* Bi$_3$In$_3$Se$_8$ (R$\bar{3}$m): r2SCAN formation energy -0.47 eV/atom
* Ag$_2$Cd$_2$Pt (Cm): r2SCAN+D3(BJ) formation energy -0.17 eV/atom